Calculated properties

MgAg₇Al₄ (P3̄m1) was studied in r²SCAN, where its width of the photon-energy range with hyperbolic dispersion equals 0.00 eV and its interband ε_2 averaged over 800–2500 nm equals 11.
Within r²SCAN, Y₃InO (I4/mmm) is found to have a width of the photon-energy range with hyperbolic dispersion of 0.00 eV and an interband ε_2 averaged over 800–2500 nm of 29.
Cu₂CdMnS₄ (I4̄2m) was studied in r²SCAN, where its width of the photon-energy range with hyperbolic dispersion equals 0.00 eV and its interband ε_2 averaged over 800–2500 nm equals 12.
Within r2SCAN+rVV10, In₂Bi (Fmmm) is found to have a width of the photon-energy range with hyperbolic dispersion of 0.00 eV and an interband ε_2 averaged over 800–2500 nm of 51.